Relaxed structures from a DFT study of these cases:
- N on O's site with added H near the interface of amorphous Al2O3 on bixbyite In2O3(001)
- N on O's site near the interface of amorphous Al2O3 on bixbyite In2O3(001)

They can include metastable forms and reference structures, such as a clean host or a free molecule. Learned potentials proposed many of the starting structures, and made any amorphous part.

A periodic cell (Al44HIn48NO137, charge +6), relaxed in r2SCAN:
231
Lattice="10.1571 0 0 0 10.1571 0 0 0 26.5713" pbc="T T T"
O 8.84 6.344 0.049
O 6.637 4.125 0.054
O 2.056 4.551 0.282
O 3.922 9.449 0.315
In 2.707 7.775 0.953
In 7.939 2.715 1.109
In 0.144 4.977 1.081
In 0.247 9.842 1.055
In 5.324 0.56 1.23
In 2.745 2.777 1.222
In 7.639 7.763 1.174
In 5.366 5.427 1.263
O 9.345 1.253 2.056
O 1.245 6.446 2.124
O 6.335 9.104 2.128
O 4.252 4.01 2.207
O 4.029 6.783 2.331
O 1.75 9.165 2.386
O 3.7 1.322 2.516
O 8.792 4.141 2.466
O 6.813 6.333 2.524
O 9.108 8.677 2.468
O 6.548 1.749 2.586
O 1.414 3.635 2.656
In 7.851 0.126 3.28
In 2.696 5.241 3.276
In 10.013 2.671 3.632
In 5.542 7.748 3.633
In 0.505 7.76 3.607
In 4.951 2.653 3.715
In 2.692 0.143 3.934
In 7.819 5.213 4.016
O 4.031 8.715 4.722
O 8.772 1.25 4.827
O 1.372 1.685 4.788
O 6.462 3.671 4.78
O 9.139 6.795 4.768
O 6.828 9.187 4.83
O 3.677 4.127 4.877
O 1.755 6.332 4.861
O 4.12 1.324 5.245
O 9.225 4.011 5.231
O 6.347 6.431 5.223
O 1.279 9.092 5.169
In 0.175 0.466 6.127
In 2.706 2.682 6.139
In 7.788 2.67 6.123
In 5.241 4.878 6.148
In 0.179 5.573 6.134
In 2.69 7.767 6.128
In 7.79 7.759 6.129
In 5.248 9.942 6.115
O 6.347 1.331 7.122
O 1.278 4.037 7.132
O 4.114 6.404 7.136
O 9.24 9.086 7.145
O 6.8 4.085 7.499
O 8.776 6.335 7.527
O 3.663 9.164 7.495
O 1.718 1.264 7.55
O 9.107 1.697 7.567
O 1.388 6.835 7.646
O 6.448 8.722 7.571
O 4.011 3.624 7.654
In 7.78 0.13 8.239
In 2.694 5.226 8.287
In 0.456 2.708 8.595
In 5.591 2.666 8.636
In 4.918 7.721 8.597
In 9.973 7.743 8.682
In 2.681 0.101 8.993
In 7.79 5.188 8.973
O 9.1 3.606 9.822
O 6.439 6.755 9.765
O 6.879 1.238 9.855
O 4.057 1.639 9.879
O 1.66 4.191 9.88
O 3.672 6.244 9.928
O 8.672 9.165 9.86
O 1.308 8.745 10.025
O 6.37 3.985 10.245
O 4.132 9.023 10.201
O 1.23 1.359 10.279
O 9.22 6.414 10.324
In 5.366 0.353 11.016
In 2.66 2.753 10.993
In 5.294 5.528 11.143
In 2.749 7.688 11.133
In 10.112 10.083 11.08
In 7.74 2.675 11.216
In 0.085 4.812 11.203
In 7.739 7.717 11.159
O 4.139 3.885 12.056
O 6.331 9.028 12.185
N 3.213 0.421 12.446
O 9.107 1.331 12.381
O 1.253 6.408 12.364
O 6.802 6.273 12.549
O 6.279 1.67 12.559
O 1.358 3.541 12.616
O 8.729 4.059 12.6
O 9.196 8.809 12.569
O 4 6.814 12.671
O 2.427 9.567 12.679
In 2.755 5.126 13.142
In 7.633 0.077 13.411
O 3.262 1.188 13.493
In 4.933 2.766 13.743
In 0.068 7.466 13.687
In 9.979 2.695 13.842
In 5.606 7.62 13.801
In 7.781 5.169 14.126
O 3.648 4.15 14.677
O 8.714 6.877 14.881
O 6.89 8.924 14.882
In 2.217 9.964 14.909
O 6.532 3.59 15.017
O 8.376 1.176 15.207
O 5.492 1.269 15.22
O 1.246 8.207 15.19
O 0.754 1.253 15.271
O 9.3 4.066 15.274
O 6.037 6.161 15.274
O 4.113 8.834 15.333
Al 6.969 2.036 15.771
H 3.852 8.015 15.817
Al 7.86 7.983 15.995
Al 3.079 4.657 16.233
Al 4.686 0.157 16.274
Al 9.599 0.516 16.349
Al 6.008 4.774 16.309
O 1.527 3.796 16.39
O 2.884 6.35 16.434
O 3.088 0.922 16.51
Al 1.445 7.256 16.693
Al 10.04 4.621 16.767
O 9.114 9.038 16.832
Al 1.749 2.05 16.951
O 4.55 4.063 17.12
O 0.034 6.341 17.144
O 7.46 4.837 17.319
O 7.139 2.156 17.483
O 7.132 7.547 17.533
O 5.697 9.971 17.606
O 0.389 1.133 17.728
O 1.308 8.388 18.052
O 9.707 3.83 18.357
Al 9.675 8.118 18.427
O 2.35 2.819 18.526
Al 7.929 3.4 18.591
Al 7.44 6.09 18.631
Al 5.957 8.437 18.62
Al 4.054 3.304 18.666
Al 6.451 0.994 18.76
O 4.149 8.156 18.767
Al 2.533 8.652 19.312
O 4.893 1.88 19.379
Al 0.667 0.679 19.46
Al 0.979 3.571 19.496
O 5.983 6.732 19.496
O 8.808 6.929 19.541
O 7.154 4.549 19.697
O 4.156 4.746 19.662
Al 4.054 6.581 19.713
O 9.649 9.491 19.671
O 6.849 9.621 19.694
O 2.371 0.193 19.774
O 7.577 1.983 19.808
O 0.242 2.166 20.311
O 2.388 7.168 20.251
O 1.759 4.695 20.515
Al 3.936 0.989 20.822
Al 8.245 9.677 20.826
Al 6.066 5.466 20.893
Al 6.463 2.613 21.073
Al 3.618 4.181 21.4
O 4.559 6.446 21.438
Al 8.646 6.754 21.392
O 3.107 2.435 21.54
O 5.594 1.21 21.742
O 5.432 3.961 21.682
Al 1.72 6.121 21.683
Al 9.331 2.323 21.76
O 3.747 9.535 21.812
O 7.885 8.31 21.89
O 9.081 0.564 22.036
O 7.383 5.727 21.998
O 7.793 3.027 22.129
O 10.119 6.125 22.081
Al 4.019 7.817 22.417
O 0.191 3.433 22.662
O 2.648 4.691 22.802
O 1.431 0.998 22.919
Al 1.879 2.885 22.906
O 2.383 7.38 22.852
Al 2.888 0.063 23.214
Al 7.03 4.217 23.264
Al 10.138 0.073 23.445
Al 5.738 1.16 23.526
Al 9.968 4.998 23.527
Al 6.976 8.273 23.491
O 5.244 7.817 23.682
O 0.078 8.568 23.957
O 6.942 10.031 24.011
O 4.095 0.962 24.109
O 6.169 2.749 24.139
O 6.107 5.391 24.226
O 8.459 4.642 24.304
O 7.97 7.3 24.519
O 0.901 5.884 24.614
Al 1.747 7.715 24.564
O 2.495 9.365 24.638
O 1.78 3.14 24.665
O 9.512 1.095 24.787
Al 4.88 6.441 24.988
Al 2.42 4.904 25.161
Al 7.959 0.385 25.413
Al 7.488 5.717 25.448
O 3.157 6.806 25.419
Al 9.457 7.765 25.448
O 4.218 4.612 25.468
Al 0.536 2.258 25.592
Al 5.361 3.245 25.641
Al 3.256 0.469 25.761
O 0.908 8.084 26.314
O 8.629 9.172 26.325
O 4.278 2.001 26.435
O 6.062 6.766 26.352
O 1.639 1.159 26.532
O 6.942 1.272 26.47
O 9.676 3.257 26.56

A periodic cell (Al44HIn48NO137, charge +6), relaxed in r2SCAN:
231
Lattice="10.1571 0 0 0 10.1571 0 0 0 26.5713" pbc="T T T"
O 8.83 6.345 0.047
O 6.629 4.128 0.053
O 2.044 4.551 0.277
O 3.913 9.453 0.312
In 2.699 7.778 0.948
In 7.932 2.719 1.107
In 0.136 4.981 1.078
In 0.24 9.844 1.055
In 5.316 0.565 1.227
In 2.739 2.782 1.219
In 7.631 7.767 1.173
In 5.357 5.433 1.258
O 9.339 1.257 2.058
O 1.238 6.45 2.124
O 6.329 9.111 2.128
O 4.245 4.017 2.207
O 4.022 6.79 2.33
O 1.744 9.17 2.386
O 3.695 1.329 2.516
O 8.785 4.145 2.467
O 6.804 6.338 2.523
O 9.101 8.681 2.468
O 6.542 1.756 2.586
O 1.409 3.64 2.656
In 7.846 0.134 3.28
In 2.689 5.247 3.275
In 10.007 2.678 3.631
In 0.5 7.767 3.607
In 5.535 7.755 3.632
In 4.948 2.663 3.715
In 2.687 0.152 3.933
In 7.814 5.222 4.016
O 4.028 8.727 4.723
O 8.767 1.258 4.833
O 1.368 1.696 4.79
O 6.457 3.68 4.787
O 9.134 6.805 4.772
O 6.825 9.196 4.829
O 3.674 4.138 4.878
O 1.75 6.341 4.86
O 4.118 1.337 5.247
O 9.223 4.021 5.234
O 6.343 6.441 5.226
O 1.274 9.102 5.17
In 0.173 0.478 6.13
In 2.703 2.695 6.14
In 7.788 2.681 6.128
In 0.176 5.583 6.135
In 2.686 7.777 6.126
In 7.787 7.772 6.131
In 5.25 9.958 6.112
In 5.237 4.891 6.152
O 6.347 1.345 7.13
O 1.274 4.05 7.144
O 4.109 6.418 7.137
O 9.236 9.101 7.152
O 1.718 1.28 7.545
O 6.803 4.099 7.511
O 8.772 6.345 7.532
O 3.665 9.178 7.492
O 9.107 1.716 7.581
O 1.381 6.844 7.643
O 6.448 8.74 7.573
O 4.011 3.643 7.659
In 7.78 0.146 8.251
In 2.689 5.241 8.292
In 0.458 2.723 8.607
In 5.597 2.687 8.644
In 4.913 7.742 8.594
In 9.966 7.749 8.682
In 2.699 0.128 8.982
In 7.788 5.205 8.985
O 6.429 6.772 9.753
O 6.887 1.265 9.868
O 4.072 1.667 9.876
O 9.107 3.626 9.858
O 1.662 4.208 9.903
O 3.659 6.276 9.924
O 8.676 9.177 9.872
O 1.319 8.749 9.997
O 4.132 9.054 10.209
O 1.253 1.376 10.26
O 6.375 4.014 10.274
O 9.2 6.42 10.341
In 5.369 0.384 11.028
In 2.668 2.765 11.003
In 5.266 5.564 11.139
In 2.742 7.72 11.138
In 0.003 10.079 11.057
In 7.747 2.701 11.232
In 0.087 4.83 11.233
In 7.718 7.73 11.159
O 4.136 3.91 12.069
O 6.35 9.068 12.181
O 9.158 1.358 12.319
O 1.236 6.398 12.366
N 3.213 0.54 12.462
O 6.7 6.357 12.544
O 6.307 1.69 12.585
O 9.271 8.798 12.564
O 2.395 9.698 12.642
O 1.359 3.538 12.653
O 8.76 4.078 12.706
O 3.951 6.855 12.676
In 2.755 5.148 13.16
In 7.759 0.053 13.314
O 3.298 1.251 13.542
In 4.948 2.779 13.746
In 0.092 7.452 13.738
In 10.036 2.621 13.864
In 5.448 7.765 13.896
In 7.636 5.239 14.045
O 3.668 4.198 14.7
O 8.674 6.833 14.832
O 6.95 9.004 14.861
In 2.335 9.817 14.924
O 6.447 3.68 14.975
H 6.283 0.413 15.056
O 8.46 1.101 15.121
O 4.246 9.095 15.111
O 0.826 1.085 15.229
O 1.377 8.028 15.209
O 5.809 1.257 15.315
O 6.039 6.266 15.302
O 8.99 3.608 15.498
Al 7.465 2.419 15.757
Al 7.819 7.939 15.968
O 1.425 3.658 16.208
Al 4.696 0.188 16.279
Al 9.642 0.423 16.293
Al 3.015 4.523 16.284
Al 5.905 4.84 16.304
O 3.162 1.009 16.495
Al 9.979 4.46 16.734
O 2.859 6.127 16.809
Al 1.457 7.105 16.754
O 9.124 8.97 16.791
Al 1.739 1.981 16.9
O 0.012 6.165 16.941
O 4.545 3.944 17.09
O 7.362 4.829 17.314
O 7.277 2.142 17.467
O 7.135 7.565 17.538
O 5.696 9.961 17.605
O 0.387 1.085 17.693
O 1.234 8.287 18.075
O 2.31 2.874 18.441
O 9.691 3.815 18.377
Al 9.607 8.194 18.445
Al 7.922 3.398 18.631
Al 7.429 6.094 18.613
Al 5.925 8.439 18.617
Al 6.47 0.995 18.716
Al 4.041 3.264 18.653
O 4.123 8.168 18.79
Al 2.492 8.626 19.303
Al 0.648 0.694 19.446
O 4.876 1.843 19.36
Al 0.973 3.584 19.486
O 5.959 6.721 19.469
O 8.806 6.944 19.518
O 4.165 4.71 19.64
O 2.337 0.178 19.742
O 7.205 4.587 19.714
Al 4.018 6.55 19.662
O 9.605 9.54 19.666
O 6.838 9.625 19.687
O 7.537 1.99 19.82
O 0.237 2.175 20.303
O 2.367 7.152 20.255
O 1.772 4.682 20.519
Al 3.938 0.97 20.809
Al 8.211 9.7 20.838
Al 6.057 5.467 20.875
Al 6.451 2.59 21.105
Al 3.616 4.18 21.384
O 4.528 6.418 21.405
Al 8.634 6.755 21.377
O 3.107 2.425 21.518
O 5.434 3.955 21.673
Al 1.714 6.114 21.68
O 5.585 1.19 21.755
Al 9.333 2.33 21.765
O 3.728 9.527 21.796
O 7.88 8.315 21.884
O 9.068 0.574 22.042
O 7.357 5.751 22.001
O 7.793 3.033 22.132
O 10.107 6.117 22.066
Al 4.006 7.799 22.384
O 0.195 3.435 22.663
O 2.654 4.676 22.803
O 1.425 0.995 22.91
Al 1.884 2.881 22.902
O 2.376 7.372 22.851
Al 2.879 0.053 23.207
Al 7.019 4.227 23.257
Al 10.132 0.073 23.444
Al 5.726 1.151 23.538
Al 9.959 4.999 23.521
Al 6.965 8.264 23.482
O 5.231 7.807 23.654
O 0.069 8.566 23.953
O 6.931 10.022 24.015
O 4.08 0.956 24.108
O 6.157 2.748 24.134
O 6.097 5.39 24.228
O 8.449 4.647 24.298
O 7.96 7.302 24.518
O 0.897 5.88 24.605
Al 1.739 7.712 24.561
O 2.478 9.366 24.636
O 1.778 3.131 24.664
O 9.506 1.094 24.787
Al 4.869 6.443 24.98
Al 2.413 4.898 25.154
Al 7.952 0.383 25.412
Al 7.479 5.72 25.445
O 3.149 6.81 25.419
Al 9.447 7.768 25.445
O 4.209 4.614 25.469
Al 0.528 2.258 25.591
Al 5.353 3.25 25.636
Al 3.242 0.47 25.758
O 6.051 6.772 26.347
O 0.898 8.082 26.312
O 8.622 9.173 26.326
O 4.271 2.003 26.431
O 1.629 1.16 26.535
O 6.936 1.273 26.468
O 9.668 3.259 26.558

A periodic cell (Al44HIn48NO137, charge +6), relaxed in r2SCAN:
231
Lattice="10.1571 0 0 0 10.1571 0 0 0 26.5713" pbc="T T T"
O 8.822 6.342 0.031
O 6.615 4.119 0.052
O 2.027 4.563 0.296
O 3.897 9.458 0.32
In 2.688 7.775 0.932
In 0.229 9.838 1.042
In 7.917 2.716 1.086
In 0.117 4.984 1.054
In 7.608 7.762 1.15
In 5.305 0.567 1.214
In 2.725 2.788 1.207
In 5.333 5.43 1.23
O 9.324 1.249 2.055
O 1.215 6.448 2.128
O 6.307 9.105 2.127
O 4.23 4.024 2.211
O 4.003 6.796 2.333
O 1.729 9.167 2.396
O 3.68 1.327 2.52
O 8.77 4.143 2.457
O 6.778 6.338 2.514
O 9.079 8.675 2.462
O 6.526 1.754 2.582
O 1.404 3.63 2.667
In 7.825 0.129 3.26
In 2.665 5.251 3.261
In 9.984 2.678 3.608
In 0.485 7.768 3.597
In 5.508 7.756 3.625
In 4.928 2.656 3.7
In 2.667 0.151 3.931
In 7.793 5.221 3.993
O 8.732 1.262 4.822
O 1.337 1.689 4.778
O 6.435 3.675 4.777
O 9.114 6.807 4.764
O 4.012 8.722 4.781
O 6.799 9.202 4.829
O 3.652 4.137 4.875
O 1.734 6.344 4.873
O 9.195 4.022 5.23
O 6.323 6.441 5.221
O 1.257 9.103 5.19
O 4.089 1.33 5.261
In 0.125 0.483 6.103
In 2.665 2.707 6.11
In 7.76 2.683 6.118
In 5.218 4.881 6.127
In 0.146 5.589 6.123
In 7.77 7.775 6.109
In 5.232 9.957 6.125
In 2.652 7.782 6.152
O 6.323 1.337 7.137
O 1.249 4.066 7.132
O 4.082 6.398 7.119
O 9.209 9.107 7.153
O 1.653 1.313 7.514
O 6.765 4.111 7.505
O 8.742 6.356 7.531
O 9.066 1.715 7.574
O 6.43 8.725 7.572
O 3.653 9.153 7.647
O 3.969 3.615 7.67
O 1.361 6.856 7.672
In 7.758 0.141 8.263
In 2.667 5.231 8.289
In 5.569 2.688 8.63
In 0.404 2.754 8.584
In 4.945 7.655 8.566
In 9.934 7.762 8.683
In 2.575 0.184 8.952
In 7.752 5.222 8.985
O 9.071 3.661 9.811
O 6.433 6.783 9.839
O 6.862 1.298 9.854
O 3.996 1.576 9.902
O 1.641 4.208 9.895
O 3.663 6.257 9.915
O 8.677 9.174 9.884
O 1.369 8.806 10.02
O 1.195 1.397 10.274
O 6.318 4.01 10.26
O 9.212 6.447 10.337
O 4.386 8.848 10.429
In 2.63 2.779 11.025
H 5.01 8.418 11.05
In 5.391 0.524 11.111
In 2.643 7.612 11.147
In 10.11 10.097 11.107
In 7.737 2.726 11.223
In 0.071 4.839 11.22
In 5.271 5.542 11.215
In 7.766 7.723 11.259
O 4.096 3.891 12.119
O 6.343 9.092 12.17
O 9.073 1.343 12.338
O 1.214 6.421 12.376
N 3.285 0.39 12.501
O 6.283 1.779 12.606
O 1.359 3.551 12.645
O 8.748 4.069 12.583
O 3.985 6.815 12.644
O 9.261 8.813 12.611
O 6.728 6.318 12.651
O 2.488 9.55 12.669
In 2.706 5.161 13.205
In 7.638 0.116 13.448
O 3.232 1.218 13.465
In 10.008 2.618 13.845
In 4.903 2.853 13.834
In 0.149 7.54 13.819
In 5.476 7.691 13.967
In 7.836 5.177 14.108
O 3.746 4.433 14.772
O 8.745 6.846 14.834
O 6.943 8.959 14.874
O 6.53 3.751 15.022
O 4.236 9.042 15.048
In 2.312 9.753 15.014
O 0.77 0.982 15.051
O 8.413 1.287 15.161
O 5.566 1.421 15.243
O 1.594 7.818 15.225
O 9.294 3.974 15.261
O 6.202 6.418 15.545
Al 7.044 2.19 15.772
Al 7.823 7.892 15.951
Al 4.794 0.145 16.147
Al 9.647 0.489 16.224
O 1.568 3.669 16.291
Al 3.11 4.599 16.398
Al 6.047 4.882 16.379
O 3.165 0.904 16.502
O 9.219 9.001 16.584
Al 10.067 4.526 16.737
Al 1.52 7.107 16.889
Al 1.86 1.996 16.99
O 4.655 3.974 17.129
O 0.039 6.229 17.068
O 2.905 6.108 17.189
O 7.537 4.838 17.331
O 7.176 2.158 17.487
O 5.78 9.916 17.517
O 0.424 1.124 17.621
O 7.512 7.673 17.697
O 1.198 8.364 18.088
O 9.748 3.774 18.343
Al 9.473 8.138 18.326
O 2.403 2.841 18.508
Al 7.971 3.356 18.607
Al 5.953 8.418 18.608
Al 6.453 0.953 18.724
Al 4.126 3.257 18.675
Al 7.548 6.055 18.665
O 4.134 8.22 18.809
O 5.947 6.641 19.262
Al 2.478 8.643 19.311
Al 0.595 0.648 19.384
O 4.899 1.807 19.362
Al 1.01 3.546 19.492
Al 3.977 6.53 19.546
O 9.484 9.547 19.543
O 8.879 6.865 19.604
O 7.17 4.492 19.699
O 4.201 4.686 19.677
O 6.744 9.603 19.73
O 2.289 0.182 19.755
O 7.582 1.921 19.811
O 2.352 7.135 20.217
O 0.238 2.141 20.272
O 1.792 4.659 20.52
Al 3.944 0.96 20.811
Al 6.022 5.447 20.809
Al 8.181 9.7 20.809
Al 6.48 2.598 21.07
O 4.581 6.498 21.291
Al 3.617 4.146 21.391
Al 8.653 6.747 21.41
O 3.113 2.403 21.533
O 5.596 1.206 21.745
Al 9.344 2.308 21.74
O 5.443 3.952 21.691
Al 1.719 6.109 21.654
O 3.728 9.534 21.786
O 7.337 5.741 21.937
O 7.884 8.316 21.879
O 9.088 0.547 22.014
O 7.81 3.023 22.118
O 10.126 6.101 22.094
Al 4.025 7.801 22.332
O 0.206 3.412 22.648
O 2.671 4.67 22.802
O 2.402 7.358 22.827
O 1.429 0.99 22.93
Al 1.891 2.868 22.911
Al 2.885 0.045 23.203
Al 7.01 4.237 23.215
Al 10.132 0.061 23.428
Al 5.728 1.162 23.523
Al 9.982 4.973 23.522
Al 6.955 8.265 23.463
O 5.224 7.799 23.631
O 0.084 8.555 23.944
O 6.922 10.021 24.003
O 4.082 0.956 24.105
O 6.163 2.75 24.131
O 6.107 5.395 24.21
O 8.451 4.65 24.267
O 7.961 7.311 24.5
Al 1.75 7.702 24.537
O 0.902 5.878 24.616
O 2.489 9.354 24.632
O 1.767 3.14 24.672
O 9.499 1.079 24.776
Al 4.865 6.431 24.955
Al 2.413 4.901 25.178
Al 7.944 0.372 25.398
Al 7.48 5.725 25.407
O 3.149 6.813 25.423
Al 9.451 7.763 25.43
O 4.204 4.622 25.476
Al 0.514 2.248 25.58
Al 5.343 3.26 25.616
Al 3.237 0.467 25.749
O 6.047 6.773 26.332
O 0.893 8.086 26.315
O 8.617 9.164 26.317
O 4.263 2.007 26.429
O 1.62 1.156 26.53
O 6.934 1.248 26.472
O 9.654 3.245 26.551

A periodic cell (Al44HIn48NO137, charge +5, net moment 1 μB), relaxed in r2SCAN:
231
Lattice="10.1571 0 0 0 10.1571 0 0 0 26.5713" pbc="T T T"
O 9.653 3.238 0.012
O 6.606 4.094 0.087
O 8.849 6.351 0.054
O 2.011 4.546 0.335
O 3.914 9.462 0.331
In 2.712 7.776 0.961
In 7.922 2.704 1.118
In 0.118 4.97 1.106
In 0.249 9.847 1.067
In 5.32 0.565 1.236
In 2.736 2.784 1.237
In 7.635 7.763 1.173
In 5.372 5.421 1.271
O 9.341 1.245 2.078
O 1.236 6.449 2.143
O 6.33 9.101 2.135
O 4.245 4.015 2.224
O 4.031 6.782 2.339
O 1.749 9.167 2.399
O 3.693 1.325 2.527
O 8.777 4.13 2.487
O 6.816 6.334 2.536
O 9.103 8.672 2.476
O 6.541 1.742 2.606
O 1.412 3.624 2.699
In 7.846 0.119 3.29
In 2.686 5.24 3.282
In 10.004 2.664 3.648
In 5.54 7.746 3.64
In 0.5 7.758 3.619
In 4.944 2.654 3.726
In 2.689 0.143 3.946
In 7.813 5.21 4.032
O 4.028 8.712 4.732
O 8.763 1.243 4.842
O 1.365 1.675 4.803
O 6.456 3.667 4.795
O 9.134 6.793 4.784
O 6.824 9.181 4.841
O 3.673 4.127 4.889
O 1.752 6.327 4.875
O 6.34 6.428 5.237
O 1.275 9.085 5.182
O 4.118 1.322 5.257
O 9.219 4.007 5.251
In 0.169 0.46 6.14
In 2.699 2.683 6.147
In 7.783 2.664 6.139
In 0.178 5.569 6.149
In 2.688 7.759 6.14
In 7.785 7.755 6.145
In 5.246 9.939 6.127
In 5.233 4.875 6.164
O 6.345 1.324 7.136
O 1.276 4.035 7.15
O 4.11 6.4 7.156
O 9.233 9.082 7.159
O 1.716 1.26 7.544
O 6.797 4.082 7.512
O 8.77 6.333 7.541
O 3.661 9.159 7.499
O 9.101 1.691 7.581
O 6.444 8.719 7.587
O 4.009 3.629 7.66
O 1.381 6.825 7.654
In 7.779 0.126 8.267
In 2.691 5.223 8.318
In 0.454 2.7 8.606
In 5.584 2.661 8.648
In 4.911 7.721 8.616
In 9.973 7.741 8.697
In 2.675 0.099 8.99
In 7.786 5.184 8.988
O 9.098 3.606 9.828
O 6.434 6.752 9.776
O 6.863 1.23 9.873
O 4.05 1.639 9.857
O 1.67 4.17 9.903
O 8.686 9.167 9.883
O 3.658 6.262 9.954
O 1.315 8.734 10.007
O 4.132 9.03 10.204
O 1.201 1.357 10.251
O 6.368 3.982 10.256
O 9.217 6.409 10.336
In 5.335 0.366 11.048
In 2.646 2.702 11.026
In 10.155 10.06 11.12
In 7.742 2.663 11.221
In 0.089 4.808 11.21
In 5.283 5.521 11.151
In 2.753 7.73 11.177
In 7.736 7.72 11.168
O 4.134 3.87 12.056
O 6.323 9.027 12.193
N 3.163 0.521 12.372
O 9.114 1.319 12.388
O 1.253 6.408 12.373
O 6.288 1.67 12.571
O 1.35 3.54 12.627
O 8.729 4.05 12.601
O 6.796 6.269 12.554
O 9.189 8.794 12.584
O 2.302 9.647 12.611
O 3.998 6.815 12.689
In 2.757 5.117 13.132
In 7.633 0.072 13.413
O 3.284 1.209 13.518
In 0.08 7.468 13.703
In 4.91 2.734 13.756
In 9.982 2.68 13.847
In 5.606 7.62 13.812
In 7.778 5.159 14.122
O 3.669 4.174 14.677
In 2.25 9.971 14.823
O 8.723 6.859 14.882
O 6.906 8.914 14.885
O 6.529 3.581 15.017
O 8.389 1.165 15.213
O 5.513 1.252 15.231
O 1.257 8.23 15.198
O 0.769 1.245 15.27
O 9.294 4.05 15.273
O 6.052 6.163 15.286
O 4.13 8.812 15.323
Al 6.981 2.031 15.772
H 3.849 8.001 15.808
Al 7.869 7.965 15.994
Al 3.081 4.658 16.23
Al 4.69 0.138 16.268
Al 9.621 0.494 16.338
Al 6.006 4.765 16.305
O 1.535 3.784 16.375
O 2.888 6.351 16.435
O 3.094 0.897 16.493
Al 1.45 7.261 16.69
Al 10.051 4.608 16.754
O 9.126 9.021 16.831
Al 1.756 2.023 16.925
O 4.548 4.055 17.118
O 0.047 6.325 17.127
O 7.452 4.828 17.32
O 7.135 2.15 17.486
O 7.151 7.541 17.54
O 5.701 9.957 17.606
O 0.399 1.113 17.722
O 1.31 8.37 18.069
O 9.703 3.809 18.334
Al 9.678 8.118 18.431
O 2.346 2.797 18.509
Al 7.928 3.393 18.585
Al 7.454 6.08 18.632
Al 5.968 8.428 18.619
Al 4.046 3.287 18.658
Al 6.448 0.988 18.76
O 4.161 8.143 18.763
Al 2.547 8.639 19.314
O 4.885 1.862 19.37
Al 0.677 0.67 19.453
Al 0.972 3.558 19.47
O 5.996 6.72 19.493
O 8.824 6.923 19.542
O 7.175 4.546 19.701
O 4.144 4.733 19.652
Al 4.074 6.569 19.715
O 9.651 9.49 19.672
O 6.853 9.616 19.697
O 2.378 0.179 19.777
O 7.574 1.978 19.81
O 0.244 2.155 20.299
O 2.418 7.167 20.265
O 1.722 4.712 20.462
Al 3.946 0.98 20.821
Al 8.252 9.677 20.831
Al 6.099 5.468 20.908
Al 6.483 2.611 21.089
Al 3.643 4.162 21.38
O 4.59 6.444 21.436
Al 8.674 6.754 21.397
O 3.115 2.428 21.53
O 5.604 1.21 21.747
O 5.445 3.957 21.666
Al 1.74 6.103 21.673
Al 9.349 2.323 21.759
O 3.761 9.533 21.817
O 7.896 8.306 21.891
O 9.096 0.562 22.037
O 7.424 5.718 21.995
O 7.811 3.021 22.144
O 10.146 6.137 22.095
Al 4.036 7.807 22.421
O 0.208 3.439 22.647
O 2.647 4.689 22.739
O 1.446 1.007 22.929
Al 1.893 2.9 22.908
O 2.405 7.366 22.859
Al 2.901 0.065 23.218
Al 7.074 4.22 23.295
Al 10.152 0.079 23.45
Al 5.748 1.161 23.534
Al 10.01 5.001 23.534
Al 6.98 8.264 23.495
O 5.255 7.802 23.686
O 0.106 8.577 23.963
O 6.947 10.026 24.012
O 4.099 0.976 24.11
O 6.186 2.745 24.15
O 6.168 5.392 24.236
O 8.51 4.643 24.321
O 8.003 7.323 24.521
O 0.93 5.896 24.628
Al 1.774 7.713 24.57
O 2.517 9.366 24.642
O 1.763 3.172 24.669
O 9.512 1.101 24.784
Al 4.891 6.373 24.984
Al 2.417 4.918 25.25
Al 7.966 0.38 25.416
O 4.194 4.614 25.447
Al 7.513 5.748 25.424
O 3.173 6.815 25.456
Al 9.482 7.777 25.456
Al 0.526 2.273 25.601
Al 5.338 3.271 25.626
Al 3.257 0.48 25.769
O 0.923 8.096 26.325
O 8.646 9.175 26.333
O 4.272 2.009 26.439
O 6.075 6.756 26.356
O 1.634 1.167 26.53
O 6.947 1.237 26.49
